{"compound": "titanium monosilicide", "space_group": "#62", "system": "Fe replacing Si", "method": "PBEsol on r²SCAN geometries", "μ(Fe) [Bohr magnetons]": 0.8}